Computed values

Li2VO2F [C2/m], (100) slab, 8.8 Å film by r2SCAN+D3(BJ) → vacuum work function 3.0 eV
orthorhombic PtSi [Pnma], (010) slab, 3.6 Å film by DFT-PBEsol → vacuum work function 5.0 eV; vs experiment: PtSi (Pnma): work function 5.4 eV (approximate mid-value of reported values)
TiPtSi2, (010) film, about 9 Å thick (on the ordered crystal's own axes) by DFT-PBEsol → vacuum work function 4.8 eV
NiSi, film with its surfaces parallel to the (001) planes, about 8 Å thick, with Pd for the outermost Ni by DFT-PBE → vacuum work function 4.6 eV
IrRh5, film with its surfaces parallel to the (100) planes, about 13 Å thick ({111} on the underlying cubic axes), with Cu for the outermost Rh by DFT (r2SCAN) → vacuum work function 4.8 eV
IrSi, film with its surfaces parallel to the (100) planes, about 8 Å thick by optB86b-vdW → vacuum work function 5.2 eV
VTaC2, (11-20) film, about 9 Å thick ({110} on the underlying cubic axes), with W for the outermost V by DFT (r2SCAN) → vacuum work function 4.5 eV
TlIn [R-3m], (11-20) slab, 8.7 Å film by DFT (r2SCAN) → vacuum work function 3.7 eV
ZrRuN2 [R-3m], (11-20) slab, 8.2 Å film by DFT-PBEsol → vacuum work function 4.0 eV
WC-type NbN, (11-20) slab, 14.8 Å film by DFT-PBEsol → vacuum work function 4.1 eV; vs experiment: NbN (phase not stated): work function 3.92 eV
clinocervantite (SbO2), (001) slab, 3.9 Å film by DFT-PBEsol → vacuum work function 6.1 eV
MnNiAl2 [P4/mmm], (110) slab, 7.9 Å film by DFT-PBE → vacuum work function 4.6 eV
Te [Cmmm], (100) surface, 4.5 Å film by DFT-PBEsol → vacuum work function 4.4 eV; vs experiment: Te (P3121): work function 4.73 eV (approximate, photoelectric threshold)
RhCuAl4 [I422], (100) surface, 6.0 Å film by DFT (r2SCAN) → vacuum work function 4.4 eV
IrNiGaBi [Pmn21], (100) slab, 5.9 Å film by DFT (LDA) → vacuum work function 4.6 eV
PtAs2 [P-3m1], (11-20) slab, 3.6 Å film by DFT-PBE → vacuum work function 4.9 eV